Within r2SCAN+rVV10, C6H14ClGdN10O7 (#2) is found to have a site moments (Gd) of 6.89 μB.

TaPdF6 (#139) was studied in DFT-r2SCAN, where its site moments (Pd) equals 0.81 μB.

Within DFT-r2SCAN, Fe4NbMg (#216) is found to have a site moments (Mg) of -0.15 μB, a site moments (Nb) of -1.16 μB and a site moments (Fe) of 2.36 μB.

SnPu3K3Se8 (#166) was studied in r2SCAN+rVV10, where its site moments (Pu) equals 4.74 μB and its site moments (Sn) equals 0.03 μB.

UBaLiTe3 (#63) was studied in r2SCAN+rVV10, where its site moments (U) equals 2.78 μB.

Within DFT-r2SCAN, VU2Na3Se6 (#12) is found to have a site moments (U) of 2.39 μB and a site moments (V) of 2.51 μB.

Within r2SCAN+U, PuCe3O7 (#63) is found to have a site moments (Pu) of 3.56 μB.

Within DFT-r2SCAN, Ir2Ag3LiO6 (#12) is found to have a site moments (Ir) of 0.45 μB.

Sn4Pt3MnSr2 (#115) was studied in DFT-r2SCAN, where its site moments (Mn) equals 4.02 μB.

GdKFr2At6 (#225) was studied in r2SCAN+rVV10, where its site moments (Gd) equals 7.01 μB.

FeV8 (#139) was studied in DFT-r2SCAN, where its site moments (Fe) equals -1.64 μB.

RhNi4Y (#216) was studied in DFT-r2SCAN, where its site moments (Y) equals -0.09 μB, its site moments (Ni) equals 0.63 μB and its site moments (Rh) equals 0.65 μB.

CsNpS2 (P63/mmc) was studied in r2SCAN+rVV10, where its site moments (Np) equals 3.68 μB and its site moments (S) equals -0.04 μB.

TcCsP (#129) was studied in r2SCAN+rVV10, where its site moments (Tc) equals 0.32 μB.

Within DFT-r2SCAN, Ni8Ta (#139) is found to have a site moments (Ta) of -0.10 μB.

Within DFT-r2SCAN, PtNi4Fe (#65) is found to have a site moments (Fe) of 3.28 μB and a site moments (Pt) of 0.40 μB.

Au2KO4 (#88) was studied in DFT-r2SCAN, where its site moments (Au) equals 0.12 μB and its site moments (O) equals 0.17 μB.

Within r2SCAN+U, MoIn3O7 (#4) is found to have a site moments (Mo) of 0.48 μB.

PaK3Br6 (#14) was studied in r2SCAN+rVV10, where its site moments (Pa) equals 1.77 μB.

RhCo5Mn6 (#71) was studied in DFT-r2SCAN, where its site moments (Rh) equals 0.29 μB.

Within DFT-r2SCAN, RhLi4SiO6 (#5) is found to have a site moments (Rh) of 0.50 μB.

Within DFT-r2SCAN, Zn2RhMn (#139) is found to have a site moments (Mn) of 3.95 μB, a site moments (Rh) of 0.37 μB and a site moments (Zn) of -0.04 μB.

Within r2SCAN+U, Cr2MnBaO8 (#164) is found to have a site moments (Mn) of 4.09 μB and a site moments (Cr) of 0.15 μB.

VPa3Li3Se8 (#166) was studied in DFT-r2SCAN, where its site moments (Pa) equals 1.14 μB and its site moments (V) equals 2.42 μB.

Within r2SCAN+U+rVV10, AuCu2F8 (#12) is found to have a site moments (Cu) of 0.56 μB and a site moments (Au) of -0.06 μB.

PuAgRbSeS2 (#11) was studied in r2SCAN+rVV10, where its site moments (Ag) equals -0.04 μB, its site moments (Pu) equals 4.15 μB and its site moments (Se) equals -0.12 μB.

Within DFT-r2SCAN, Zr2Mn5AlB2 (P4/mbm) is found to have a site moments (Zr) of -0.33 μB, a site moments (Al) of -0.09 μB and a site moments (B) of -0.19 μB.

Ta2NiCa2O8 (#15) was studied in r2SCAN+U, where its site moments (Ni) equals 1.73 μB.

FeCoSi (P63/mmc) was studied in DFT-r2SCAN, where its site moments (Fe) equals 2.69 μB, its site moments (Co) equals 0.79 μB and its site moments (Si) equals -0.07 μB.

Within DFT-r2SCAN, CuLuB5O10 (#72) is found to have a site moments (Cu) of 0.71 μB.

MnTeF2 (#166) was studied in r2SCAN+U+rVV10, where its site moments (Mn) equals 4.26 μB and its site moments (F) equals 0.09 μB.

Within r2SCAN+rVV10, C16H24CoN6O12 (P-1) is found to have a site moments (Co) of 2.59 μB.